First-principles data

Ti2TaMoPt4Al8 in Fmm2 / LAK (remark: doubtful: it includes the strain energy of another functional's geometry) / energy of mixing ΔE_mix (reference states: TiMoPt₂Al₄ and TiTaPt₂Al₄, both in space group Pmm2) -0.354 meV atom⁻¹